Simulation summary

[r2SCAN+rVV10] WSi2(110)/w-Al0.86Sc0.14N(0001)/WSi2(110) heterostructure under short-circuit boundary conditions, 8 cation planes thick, ordered alloy with zigzag chains of the rarer cation, tetragonal WSi2 strained to fit the film, abrupt single-domain model (remark: not checked against measurements; the electrode is strained by up to 7.7%; an electrode reconstructed): Pz(mid-film structure) − Pz(layered hexagonal) at zero field = 125.4 μC/cm², D (mid-film) = 126.5 μC/cm², mid-film strain along the film normal, referenced to bulk with identical in-plane lattice constants = 0.2 %
[r2SCAN+rVV10] tetragonal P4mm PbTiO3(001) slab between two Ru-terminated RuAl(001) contacts held at the same potential, 16 cation planes thick, ending in TiO2 below and PbO above, CsCl-type RuAl strained to fit the film, abrupt single-domain model, polarized toward the top interface (remark: not checked against measurements; the electrode is strained by up to 8.0%): thickness-direction zero-field polarization of the structure midway through the film = 89.8 μC/cm², D (mid-film) = 89.2 μC/cm², mid-film strain along the film normal, referenced to bulk with identical in-plane lattice constants = -0.2 %
[r2SCAN+rVV10] zero-bias MIM junction of FE Hf0.5Zr0.5O2(001) (Pca2_1) with Mo(110) on both sides, 8 cation planes thick, ordered alloy, bcc Mo strained to fit the film, abrupt single-domain model, polarization counted from cubic fluorite, with Sc in place of all the outermost cations and 1/2 O removed for each outermost cation at its top interface, polarized toward the top interface (remark: not checked against measurements; the film became distorted at an interface): zero-field Pz of the mid-film structure (cubic fluorite reference) = 47.2 μC/cm², D (mid-film) = 45.4 μC/cm², mid-film strain along the film normal, referenced to bulk with identical in-plane lattice constants = 0.2 %, bulk value of the average out-of-plane cation–anion polar shift = 0.29 Å
[r2SCAN+rVV10] slab of hexagonal wurtzite Zn0.67Mg0.33O(0001) in contact on both sides with the N-terminated surface of short-circuited WN(0001) electrodes, 8 cation planes thick, ordered alloy with zigzag chains of the rarer cation, NiAs-type WN strained to fit the film, abrupt single-domain model (remark: not checked against measurements; an electrode reconstructed; carriers spilled into the film in r2SCAN+rVV10, so barriers and fields reflect a pinned band edge, not the interface): Pz(mid-film structure) − Pz(layered hexagonal) at zero field = 80.3 μC/cm², D (mid-film) = 79.3 μC/cm²
[r2SCAN+rVV10] a shorted capacitor of wurtzite AlN (0001) between Pt(111) electrodes, 8 cation planes thick, fcc Pt strained to fit the film, abrupt single-domain model, with 2/3 N added for each outermost cation at its top interface, polarized away from the top interface (remark: not checked against measurements; an electrode reconstructed): Pz(mid-film structure) − Pz(layered hexagonal) at zero field = 134.4 μC/cm², D (mid-film) = 133.8 μC/cm², mid-film strain along the film normal, referenced to bulk with identical in-plane lattice constants = 0.0 %
[r2SCAN+rVV10] short-circuited VN(001)/KNbO3(001)/VN(001) heterostructure with KNbO3 in the tetragonal P4mm phase, 17 cation planes thick, ending in KO, rock-salt VN strained to fit the film, started as one domain, polarity named as it started (remark: not checked against measurements; the film split into two opposed domains, so its polarization and field are only means; carriers spilled into the film in r2SCAN+rVV10, so barriers and fields reflect a pinned band edge, not the interface): thickness-direction zero-field polarization of the structure midway through the film = 4.9 μC/cm²
[r2SCAN+rVV10] (001)-oriented polar orthorhombic Hf0.5Zr0.5O2 (space group Pca2_1) between short-circuited titanium-terminated TiN(111) electrodes, 8 cation planes thick, ordered alloy, rock-salt TiN strained to fit the film, abrupt single-domain model, polarization counted from cubic fluorite, with Sc in place of all the outermost cations and 1/2 O removed for each outermost cation at its top interface, polarized toward the top interface (remark: not checked against measurements; the film became distorted at an interface): zero-field Pz of the mid-film structure (cubic fluorite reference) = 48.7 μC/cm², D (mid-film) = 47.5 μC/cm², mid-film strain along the film normal, referenced to bulk with identical in-plane lattice constants = 0.1 %, bulk value of the average out-of-plane cation–anion polar shift = 0.29 Å